α-quartz SiO$_2$ (P3$_2$21), Ga replacing Si neighboring H in an interstitial position, net spin 1 μB at charge +1 and 0 μB at charge 0 by HISS => mass-weighted displacement ΔQ between charge states +1 and 0 2.45 amu^½ Å, largest atom displacement on changing charge state, +1/0 0.21 Å
bare Ru(0001) slab, reaction nPrCOOH → C4H7O2* + H* (by C-H scission; nPrCOOH = butanoic acid), 1.01 nm² cell by RPBE//r2SCAN+rVV10 (remark: not checked against measurements) => reaction energy from the separated reactants to the adsorbed products, with the surface annealed 0.24 eV
reduced-density amorphous InGaZnO$_4$ (ρ = 5.53 g cm⁻³), Ga atom (neighbours O at 1.80, 1.82 and 1.95 Å; H at 1.59 Å; nearest metal Zn at 3.00 Å; 1.59 Å from the defect) at an O vacancy holding one H (charge -1; as H on metal; the missing O was bonded to 1 Ga and 2 Zn; nearest metals Ga at 1.8 Å, Zn at 2.1 Å, Zn at 2.6 Å, In at 2.9 Å and Ga at 3.1 Å) by r2SCAN ΔSCF (remark: not checked against measurements; a learned potential made the glass; the structure isn't a minimum in HSE06; it may ionize in a larger cell; metals trap two of the electrons, and in HSE06 such forms are almost never as stable as charge +1; includes a lasting rearrangement of the glass; without the cell's charged background, about 0.2 eV higher per unit of positive charge) => Ga 2p core-level binding energy shift relative to the Ga average in the defect-free film -0.14 eV
Ba,Ta-codoped polar orthorhombic Hf$_{0.5}$Zr$_{0.5}$O$_2$ (Pca2₁) with 6.25% Ba and 12.5% Ta on the cation sites, stress-free, one quasi-random Hf13Zr13Ta4Ba2O64 cell by HSE06 (remark: not checked against measurements) => a-axis length 5.305 Å, lattice parameter b 5.088 Å, cell length c 5.101 Å
c-Si, substitutional Pt impurity, charge -1, spin 1/2, about C1 symmetry, nucleus: Si with 1 Pt at 2.31 Å and 3 Si at 2.31 to 2.41 Å, 2.31 Å from the atom with the most spin by r2SCAN on HSE06 geometries (remark: not the lowest state that a search found; the ground state is unsure) => Voronoi atomic spin population ρ -0.006 electrons
amorphous SiCN:H with a hydrogen content of 39 at.% (simulation cell Si$_{36}$N$_{22}$C$_{28}$H$_{54}$), reaction Si-CH3 + HF → Si-F + CH4 of one molecule with one Si-CH3 bond, at one 1.87 Å bond picked as typical, with the attacked Si bonded to 1 H and 3 C, and the leaving C to 3 H and 1 Si at angles of 105°, 113° and 114° to the bond, in the product by r2SCAN+rVV10 (remark: the glass is a bond-switching model) => net Bader charge of the silicon atom under attack 2.88 e, Bader charge of the fluorine from the molecule -0.87 e
elementary step *HF → *F + *H on Mo(321) by harmonic transition-state theory on RPBE//rev-vdW-DF2 => log10 of the forward rate constant in s⁻¹ at 200 °C 12.2, log10 of the forward rate constant in s⁻¹ at 300 °C 12.3, log10 of the forward rate constant in s⁻¹ at 400 °C 12.4, log10 of the backward rate constant in site⁻¹ s⁻¹ at 300 °C and unit coverages -5.6, log₁₀ of the surface reaction probability per collision from the gas phase at 300 °C -0.3
the aqueous cleavage of the Y-O bond of YCl2(H2O)-OY(OH)2(H2O) (a cluster model of Y2O3) by water, 3 further explicit waters, in pure water, hydrolysis by PBE0-D3(BJ)/SMD//B3LYP-D4 (remark: this method missed its lab check; the metal has fewer neighbors than in many solids, so may react far more easily than its film; the metal may hold too few waters; ωB97M-V's barriers on metals are below measured ones; forms with a further bridge, which can be much lower, were left out) => free energy of activation ΔG$_{act}$ (25 °C, max. rise from reactants or any prior minimum) 37.6 kJ/mol, decadic logarithm of the Eyring–Polanyi rate per bond in s⁻¹ at 25 °C in neat water 6.2
hydrogenated amorphous silicon, with 10% H (modelled as H12Si108), one HF molecule, at one cell's bottleneck, in a ring of 11 Si atoms, centred 1.46 Å from the nearest atom of the undisturbed glass, closest contact H to H 1.22 Å, at the transition state by r2SCAN+rVV10 (remark: a learned potential made the glass; for the intact gas, which may also react with the glass; a lower path may be missing) => ω$_{harm}$ of the guest (highest mode, fixed host) 2650 cm-1, rigid-host harmonic frequency ω of guest mode 2 (in descending order of frequency) 890 cm-1, guest harm. vib. freq. (3rd highest, glass fixed) 610 cm-1, 4th highest harmonic vibrational wavenumber of the guest in the rigid glass 350 cm-1, 5th highest harmonic vibrational wavenumber of the guest in the rigid glass 170 cm-1
clean monoclinic HfO$_2$($\bar{1}$11) slab, C atom (bonded to H, 2 C and Ru; one of 7 alike) of intact adsorbed Ru(EtCp)2, coverage 0.76 per nm² by r2SCAN ΔSCF on r2SCAN+rVV10 geometries (remark: its lab check passed, but had no case like this) => C 1s XPS binding energy referred to the vacuum level of the surface before adsorption and calibrated to a single measured peak 290.02 eV
H interstitial near the amorphous Al$_2$O$_3$/amorphous InGa$_3$Zn$_2$O$_8$ interface, 0.6 Å into the amorphous InGa3Zn2O8 from interface 1, bonded to 1 O at charge +1, bonded to 1 Zn at charge -1 by HSE06 (remark: one site in one model) => total spin magnetisation in charge state 0 1 μB, shortest bond length of the H atom, to Zn, charge state 0 1.855 Å, IAO partial charge on H (charge state 0) -0.05 e, largest atomic Hirshfeld spin population, on H, charge state 0 0.45 μB